Within r²SCAN+rVV10, a (01-15) slab of Ba4O3 [R-3m] (Ba termination above O) is found to have a surface relaxation Δz of the outer Ba atoms (relative to the slab center, outward positive) of 0.37 Å.